First-principles data

We ran r2SCAN on orthorhombic Mg4Sr3Ge4 (space group No. 71) and found that its energy of formation is -0.57 eV per atom.
When SrCaMgP2 (space group Cmc21) is calculated with r2SCAN, the energy of formation is -1.22 eV per atom.
We ran PBEsol on monoclinic CoNd2Ge2 (space group No. 12) and found that its energy of formation is -0.71 eV per atom.
When orthorhombic Ge2Te2Se (space group No. 36) is calculated with r2SCAN+rVV10, the energy of formation is -0.05 eV per atom.
When CdZn7Se8 (space group F-43m) is calculated with HSE06, the energy of formation is -0.85 eV per atom.
We ran r2SCAN+D4 on triclinic Pt3SiC32S16F48 (space group No. 2) and found that its energy of formation is -1.10 eV per atom.
We ran r2SCAN on cubic Al3InP4 (space group No. 215) and found that its energy of formation is -0.64 eV per atom.
We ran r2SCAN on orthorhombic RuTi7Al16O40 (space group No. 42) and found that its energy of formation is -3.17 eV per atom.